Computed values

C₁₃H₈AgF₃N₄O₃S₂ (space group P1̄) | r2SCAN+rVV10 | C45: -9.6 GPa | C46: -4.1 GPa | C56: 14.3 GPa
S₄SnY₂ (space group C2/m) | r2SCAN+rVV10 | C46: -1.4 GPa
NdRu2B2 (space group Fddd) | r2SCAN meta-GGA | C11: 244 GPa | C12: 150 GPa | C13: 166 GPa | C22: 319 GPa | C23: 106 GPa | C33: 260 GPa
Ge₂La₃Pt₄Si₂ (space group Immm) | r2SCAN meta-GGA | C11: 152 GPa | C12: 71.9 GPa | C13: 93.4 GPa | C22: 191 GPa | C23: 115 GPa | C33: 191 GPa
Al₂CTa₃ (space group P4₁32) | r2SCAN meta-GGA | C11: 374 GPa | C12: 142 GPa | C44: 147 GPa
GaNb₃O₂₄P₆ (space group R3) | r2SCAN meta-GGA | C15: 3.2 GPa
Cu2CdGeSe2S2 (space group C2) | r2SCAN meta-GGA | C11: 103 GPa | C12: 59.3 GPa | C13: 44.6 GPa | C22: 94.8 GPa | C23: 60.8 GPa | C33: 106 GPa
Ba6Se5S (space group C2/m) | r2SCAN+rVV10 | C46: 11.8 GPa
Y3SbO3 (space group C2/m) | r2SCAN meta-GGA | C44: 43.9 GPa | C55: 51.7 GPa | C66: 49.8 GPa | C15: 6.6 GPa | C25: 4.2 GPa | C35: -7.4 GPa
B₄Fe₅La₂ (space group Fmmm) | r2SCAN meta-GGA | C44: 101 GPa | C55: 110 GPa | C66: 56.5 GPa
GeMo₆Pt (space group Pm3̄) | r2SCAN meta-GGA | C11: 510 GPa | C12: 149 GPa | C44: 90.4 GPa
GePd₂Sr₂ (space group Fdd2) | r2SCAN meta-GGA | C11: 77.2 GPa | C12: 50.1 GPa | C13: 37.4 GPa | C22: 94.1 GPa | C23: 40.5 GPa | C33: 86.2 GPa
AgBa₃In (space group Cmcm) | r2SCAN+rVV10 | C11: 38.2 GPa | C12: 11.0 GPa | C13: 7.8 GPa | C22: 23.8 GPa | C23: 10.8 GPa | C33: 37.8 GPa
Co₄Sc₅Sn (space group P4/mmm) | r2SCAN meta-GGA | C11: 168 GPa | C12: 43.4 GPa | C13: 63.6 GPa | C33: 151 GPa | C44: 60.6 GPa | C66: 58.6 GPa
BaRh₂Zn₃ (space group Cmcm) | r2SCAN meta-GGA | C44: 41.9 GPa | C55: 23.5 GPa | C66: 13.1 GPa
CrNi₂Ru (space group Pmmn) | r2SCAN meta-GGA | C44: 101 GPa | C55: 79.7 GPa | C66: 75.5 GPa